Computed values

SnMg2S3 (Immm, #71)
functional: HSE
calculated max. energy gap near EF: 1.638 eV
calculated E_gap (HOMO-LUMO): 1.638 eV

CrOBr (Pmmn), neutral Br vacancy, 24-atom cell
functional: PBE0
calculated max. energy gap near EF: 2.238 eV
calculated E_gap (HOMO-LUMO): 2.238 eV
net spin magnetisation per cell: 25 Bohr magnetons
maximum local spin moment: 3.302 Bohr magnetons

Au6Cs4S5 (P31m, #157), neutral antisite gold on the sulfur sublattice (3-fold site), simulation box of 30 atoms
functional: GGA-PBE
calculated max. energy gap near EF: 1.370 eV
calculated E_gap (HOMO-LUMO): 0.000 eV

ordered Si2.5Ge0.5N4 (Pm, #6), oxygen dopant on a nitrogen site (site 3 of 8), 1/16 substitution
functional: revPBE+D3(BJ)
calculated max. energy gap near EF: 1.924 eV
calculated E_gap (HOMO-LUMO): 0.454 eV